DFT results

Within WC, orthorhombic WP2 (Cmc2_1) ((001) plane strained biaxially by -2%) is found to have an electronic density of states near the Fermi level (within about 0.2 eV) of 0.164 states/eV per atom.